Calculated properties

V-Rh-Pt compound VRh6Pt in #123 / r²SCAN / absorptive part of the interband relative permittivity at 3 eV 17 / absorptive part of the interband relative permittivity at 5 eV 4.6
Y2GaSn in Amm2 / r²SCAN / ΔHf -0.83 eV/atom
lithium thallium plutonium oxide (LiTlPu2O8) in #65 / r²SCAN / volume 13.4 A^3/atom
Ac-Al compound AcAl2 in #191 / r²SCAN / reflectivity at 450 nm 49 % / reflectivity at 550 nm 50 % / reflectivity at 633 nm 43 % / reflectivity at 650 nm 42 %